DFT results

B2 CoAl (space group No. 221), -1% uniaxial deformation along [001] | optB86b-vdW | density of states within about 0.2 eV of the Fermi level 0.417 states/eV per atom | Drude plasma energy (mean over directions) 4.060 eV | Drude plasma energy (in the basal plane) 4.093 eV | Drude plasma energy (along c) 3.993 eV | resistivity times mean free path, ρλ (mean over directions) 16.59 10⁻¹⁶ Ω m² | resistivity times mean free path, ρλ (in the basal plane) 16.01 10⁻¹⁶ Ω m²
RuCuAl (space group No. 107), at the lattice parameters of NiCuAl | PBEsol | density of states within about 0.2 eV of the Fermi level 0.910 states/eV per atom | mean Fermi velocity 3.098 10⁵ m/s | Drude plasma energy (mean over directions) 5.113 eV | Drude plasma energy (in the basal plane) 5.379 eV | Drude plasma energy (along c) 4.534 eV | resistivity times mean free path, ρλ (mean over directions) 7.070 10⁻¹⁶ Ω m²
LaCuSi (space group No. 194) | LDA (remark: doubtful) | density of states within about 0.2 eV of the Fermi level 0.469 states/eV per atom
TlCu2Se2 (space group No. 139) | LDA | density of states within about 0.2 eV of the Fermi level 0.434 states/eV per atom
Ti2AlC MAX phase, at 5 gigapascals | LDA | density of states within about 0.2 eV of the Fermi level 0.328 states/eV per atom
CdPd (space group No. 187) | PBEsol | density of states within about 0.2 eV of the Fermi level 0.410 states/eV per atom | mean Fermi velocity 7.801 10⁵ m/s | Drude plasma energy (mean over directions) 6.673 eV | Drude plasma energy (in the basal plane) 6.389 eV | Drude plasma energy (along c) 7.208 eV | resistivity times mean free path, ρλ (mean over directions) 9.818 10⁻¹⁶ Ω m²
HfTa2C3 (space group No. 164) | rev-vdW-DF2 | density of states within about 0.2 eV of the Fermi level 0.263 states/eV per atom
LaRuSi (space group P4/nmm) | r2SCAN | density of states within about 0.2 eV of the Fermi level 0.699 states/eV per atom | Drude plasma energy (mean over directions) 3.526 eV | Drude plasma energy (in the basal plane) 3.305 eV | Drude plasma energy (along c) 3.933 eV | resistivity times mean free path, ρλ (mean over directions) 15.45 10⁻¹⁶ Ω m² | resistivity times mean free path, ρλ (in the basal plane) 17.52 10⁻¹⁶ Ω m²
AlB2-type ZrB2 | r2SCAN | density of states within about 0.2 eV of the Fermi level 0.100 states/eV per atom | Drude plasma energy (mean over directions) 4.556 eV | Drude plasma energy (in the basal plane) 4.619 eV | Drude plasma energy (along c) 4.429 eV | resistivity times mean free path, ρλ (mean over directions) 22.73 10⁻¹⁶ Ω m² | resistivity times mean free path, ρλ (in the basal plane) 22.14 10⁻¹⁶ Ω m²
NbC (space group No. 221), at the lattice parameters of NbO | PBEsol | density of states within about 0.2 eV of the Fermi level 0.906 states/eV per atom
TiW2Al (space group No. 123) | AM05 | density of states within about 0.2 eV of the Fermi level 0.674 states/eV per atom | mean Fermi velocity 4.194 10⁵ m/s
B2 RuGa (space group Pm-3m), on the lattice of RuAl | PBEsol | density of states within about 0.2 eV of the Fermi level 0.869 states/eV per atom | mean Fermi velocity 4.900 10⁵ m/s | shear modulus (Hill average) 108.9 GPa | Young's modulus (Hill average) 284.5 GPa | elastic constant C11 351.9 GPa | elastic constant C12 191.0 GPa